| Formula | Space group | Case | Method | Remark | Configurational energy relative to the ordered Cm structure containing 56% unlike pairs [meV per atom] |
|---|---|---|---|---|---|
| monoclinic ordered Mg$_{0.5}$Zn$_{0.5}$O | Cm | Cm ordering, 50% unlike pairs | TPSS | doubtful: it includes the strain energy of another functional's geometry | 0.348 |